hybrid DFT (HSE06) run on TiSnO₃ (space group I4/m) finished: m*_DOS,h (HSE06) = 0.89 m_e, p-type Fermi surface complexity factor calculated with the HSE06 hybrid functional = 1.0, smallest principal hole effective mass (HSE06) = 0.66 m_e, HSE06-calculated hole mass mh along the highest-mass direction = 2.11 m_e, minimum same-k energy spacing between the topmost valence band and the next near the valence band maximum in HSE06 = 1.12 eV, assured Nv*K* for holes (HSE06) = 1.0
HSE06, on the structure from B3LYP, of the electrons alone, at long wavelengths run on NaLiMgAlBTe5 (space group C2221) finished: HSE06 refractive index = 2.375, Δn (HSE06) = 0.088
HSE06+D3 run on InSnSe3 (space group R-3) (remark: with a line 89% as strong at 155 cm⁻¹) finished: position of the strongest Raman peak (HSE06) = 182 cm-1
vdW-DF3-opt2 run on LiBC (space group R3m) finished: formation energy = -0.38 eV atom⁻¹
DFT (r2SCAN) run on Na2Ni2Co3AlO12 (space group P31m) finished: volume = 10.1 Å^3/atom
DFT (r2SCAN) run on CsInZrTe₃ (space group P2₁/c) finished: formation energy = -0.98 eV atom⁻¹
hybrid DFT (HSE06) run on CsRb4GeAs3 (space group Pnma) finished: formation energy = -0.45 eV atom⁻¹
HSE06, without spin-orbit coupling run on CaP₂N₄ (space group P2₁), wavelength: 193, thickness: 2000, diameter: 80, bias: 5, gap: HSE06, bands: semilocal finished: theoretical energy gap of the photodiode's absorbing layer = 5.59 eV